Within transition-state theory on optB88-vdW//r2SCAN+rVV10 (no better than guessing on published processes), the initial uptake of HfCl4 after the inhibitor butanethiol (100 Pa; a layer with a one-molecule gap in each cell wherever it stays) on clean platinum (111) versus OH-terminated amorphous SiO$_2$ (4.1 OH/nm²) (precursor pressure of 10 Pa) (remark: r2SCAN+rVV10 missed its lab check on sticking probabilities; first steps on ideal surfaces, not a film's selectivity; one patch of a glass that a learned potential made; the limits are for a further step that takes 1 s or no time; the slab has a lower form; this approach missed its lab check on selectivity; uptake on Pt(111) is rough) is found to have a lower limit of log10 of the uptake-rate ratio Pt(111)/SiO$_2$ at 150 °C of -7.1, a lower limit of log10 of the uptake-rate ratio Pt(111)/SiO$_2$ at 250 °C of -8.9, a lower limit of log10 of the uptake-rate ratio Pt(111)/SiO$_2$ at 350 °C of -10.0, an upper bound on log10 of the uptake-rate ratio, Pt(111) to SiO$_2$, at 150 °C of 0.0, an upper bound on log10 of the uptake-rate ratio, Pt(111) to SiO$_2$, at 250 °C of 0.0 and an upper bound on log10 of the uptake-rate ratio, Pt(111) to SiO$_2$, at 350 °C of 0.1.